First-principles data

cubic ZnTe(110)/cubic GaN(110) interface / r2SCAN+rVV10 with HSE06 band edges / VBM of ZnTe relative to GaN: 1.34 eV / CBM of ZnTe relative to GaN: 0.374 eV
Pnma CuSbS2(001) on Fm-3m NaCl(100) / r2SCAN+rVV10 with HSE06 band edges / VBM of CuSbS2 relative to NaCl: 1.64 eV / CBM of CuSbS2 relative to NaCl: -3.41 eV
Pnma SrGd2O4(100) on P63/mmc MoTe2(0001) / r2SCAN+rVV10 with HSE06 band edges (remark: 4f levels left out) / VBM of SrGd2O4 relative to MoTe2: -0.464 eV / CBM of SrGd2O4 relative to MoTe2: 3.41 eV
Pnma BaCu2Se2(001) on P4mm BaTiO3(100), fit 2 / r2SCAN+rVV10 with HSE06 band edges / VBM of BaCu2Se2 relative to BaTiO3: 3.07 eV / CBM of BaCu2Se2 relative to BaTiO3: 1.47 eV
cubic Ar(111)/trigonal MgAl2C2(0001) interface, lattice match 2 / r2SCAN+rVV10 with HSE06 band edges / VBM of Ar relative to MgAl2C2: -6.89 eV / CBM of Ar relative to MgAl2C2: 0.997 eV
rhombohedral KLaTe2(11-20)/monoclinic Bi2Se3O10(110) interface / r2SCAN+rVV10 with HSE06 band edges / VBM of KLaTe2 relative to Bi2Se3O10: 2.46 eV / CBM of KLaTe2 relative to Bi2Se3O10: -0.278 eV
Cmc21 SrBi2Ta2O9(100) on Cmcm Sr3Sn2O7(100) / r2SCAN+rVV10 with HSE06 band edges / VBM of SrBi2Ta2O9 relative to Sr3Sn2O7: 0.180 eV / CBM of SrBi2Ta2O9 relative to Sr3Sn2O7: -0.215 eV
P-4m2 HgCdTe2(100) [zincblende (110)] on P63mc CdSe(10-10) / r2SCAN+rVV10 with HSE06 band edges / VBM of HgCdTe2 relative to CdSe: 0.727 eV / CBM of HgCdTe2 relative to CdSe: -0.297 eV